First-principles data

r2SCAN+D3(BJ) predicts that tin replacing antimony (next to 4 Al) in ordered In$_{0.25}$Al$_{0.75}$P$_{0.5}$Sb$_{0.5}$ (R3m) (1 in 8) (remark: doubtful: the moment doesn't fit the electron count, so bands are partly filled on this k-mesh) has a net μ$_{spin}$ per cell of 0.556 μB and a maximum spin magnetic moment on a single atom of 0.095 μB.
r²SCAN gives silver replacing calcium in ordered CsCaP$_{0.5}$As$_{0.5}$ (P4mm) (1 in 8) a net μ$_{spin}$ per cell of 1 μB and a maximum spin magnetic moment on a single atom of 0.132 μB.
HSE06 predicts that silver replacing vanadium in rutile VO$_2$ (P4$_2$/mnm) (1 in 8) has a net μ$_{spin}$ per cell of 4 μB and a maximum spin magnetic moment on a single atom of 0.889 μB.
r2SCAN+rVV10 gives neutral antisite lead on the selenium sublattice (next to 3 Ba, 2 Pb and 1 Sr) in Ba$_2$SrPbSe$_4$ (P2/m) (32-atom cell) a net μ$_{spin}$ per cell of 2 μB and a maximum spin magnetic moment on a single atom of 0.702 μB.
MS-B86bl gives Na substituting for V in zircon-type ScVO4 (I41/amd) (1 in 8) a net μ$_{spin}$ per cell of 4 μB and a maximum spin magnetic moment on a single atom of 0.636 μB.
GGA-PBEsol gives aluminum replacing germanium in K$_2$MnGeF$_6$ (R-3) (1 in 4) (remark: doubtful) a net μ$_{spin}$ per cell of 19 μB.
B3LYP gives Sn substituting for As (site 2 of 3) in In6NAs5 (Cm) (1 in 15) (remark: doubtful) a net μ$_{spin}$ per cell of 0.500 μB and a maximum spin magnetic moment on a single atom of 0.130 μB.
optB88-vdW gives lead replacing indium (next to 1 In and 3 S) in ordered In$_{0.75}$Ga$_{0.25}$Se$_{0.25}$S$_{0.75}$ (Pm) (1 in 12) a net μ$_{spin}$ per cell of 0.961 μB and a maximum spin magnetic moment on a single atom of 0.179 μB.
GGA-PBEsol gives chromium replacing magnesium (4-fold site) in Mg$_2$SiO$_4$ (Cmc2$_1$) (1 in 12) a net μ$_{spin}$ per cell of 4 μB and a maximum spin magnetic moment on a single atom of 3.108 μB.
r2SCAN+D3(BJ) predicts that a neutral vacant potassium site (14-fold site) in K$_5$PtAuO$_2$ (P4/mmm) (36-atom cell) has a net μ$_{spin}$ per cell of 1.013 μB and a maximum spin magnetic moment on a single atom of 0.216 μB.
r2SCAN+rVV10 gives a neutral vacant indium site (6-fold site) in ordered Cd$_{0.5}$Zn$_{0.5}$In$_2$O$_4$ (C2/m) (28-atom cell) a net μ$_{spin}$ per cell of 3 μB and a maximum spin magnetic moment on a single atom of 0.440 μB.
AM05 gives strontium replacing barium (10-fold site) in Ba$_2$V$_3$O$_9$ (P2$_1$) (1 in 4) a net μ$_{spin}$ per cell of 2 μB and a maximum spin magnetic moment on a single atom of 0.913 μB.
AM05 gives tin replacing niobium in KNaLaNbO$_5$ (P4/nmm) (1 in 4) a net μ$_{spin}$ per cell of 1 μB and a maximum spin magnetic moment on a single atom of 0.088 μB.
GGA-PBEsol gives Cu substituting for Mg (site 4 of 4) in Mg2SeTe (Cm) (1 in 16) (remark: doubtful: it relaxed to a cell whose proportions differ from the given one's by over 8%) a net μ$_{spin}$ per cell of 1 μB and a maximum spin magnetic moment on a single atom of 0.277 μB.
AM05 predicts that a neutral vacant fluorine site in K$_2$PdF$_6$ (P-3m1) (27-atom cell) has a net μ$_{spin}$ per cell of 1 μB and a maximum spin magnetic moment on a single atom of 0.611 μB.
r²SCAN predicts that a neutral vacant aluminum site (site 4 of 6) in ordered AlAs$_{0.375}$Sb$_{0.625}$ (Pm) (64-atom cell) (remark: doubtful: the moment doesn't fit the electron count, so bands are partly filled on this k-mesh) has a net μ$_{spin}$ per cell of 1.252 μB and a maximum spin magnetic moment on a single atom of 0.213 μB.
r²SCAN predicts that Nb substituting for Sn in rock-salt SnSe (Fm-3m) (1 in 16) has a net μ$_{spin}$ per cell of 3 μB and a maximum spin magnetic moment on a single atom of 2.134 μB.
GGA-PBEsol predicts that antimony replacing cadmium in B1 CdS (25% Sb) (remark: doubtful) has a net μ$_{spin}$ per cell of 0.120 μB and a maximum spin magnetic moment on a single atom of 0.042 μB.
LDA gives a neutral Cu-on-Sb antisite in Cs4RbCuSb2 (R-3m) (32-atom cell) a net μ$_{spin}$ per cell of 0.000 μB and a maximum spin magnetic moment on a single atom of 0.000 μB.
r²SCAN predicts that a neutral V vacancy in scheelite-type YVO4 (I41/a) (24-atom cell) has a net μ$_{spin}$ per cell of 5 μB and a maximum spin magnetic moment on a single atom of 1.078 μB.
GGA-PBEsol predicts that silicon replacing antimony in CsSnSb (P6$_3$mc) (1 in 8) (remark: doubtful) has a net μ$_{spin}$ per cell of 0.223 μB and a maximum spin magnetic moment on a single atom of 0.029 μB.
GGA-PBEsol gives Ga substituting for Cd (site 1 of 5) in Cd5ZnS5Te (P3m1) (1 in 20) (remark: doubtful: the moment doesn't fit the electron count, so bands are partly filled on this k-mesh) a net μ$_{spin}$ per cell of 0.555 μB and a maximum spin magnetic moment on a single atom of 0.061 μB.
r2SCAN+rVV10 gives carbon replacing phosphorus in FrNa$_2$P (Pmmn) (1 in 8) a net μ$_{spin}$ per cell of 1.074 μB and a maximum spin magnetic moment on a single atom of 0.744 μB.
PBEsol+SOC predicts that arsenic replacing selenium (next to 1 Cd and 3 Mg) in MgCdZnSe$_3$ (P3m1) (1 in 12) (remark: doubtful: the moment doesn't fit the electron count, so bands are partly filled on this k-mesh) has a net μ$_{spin}$ per cell of 0.754 μB, a maximum spin magnetic moment on a single atom of 0.208 μB and a magnitude of the largest atomic orbital magnetic moment of 0.011 μB.